barium vanadium oxide BaV4O9 in #13 by r²SCAN+U -> bulk modulus B_0 89 GPa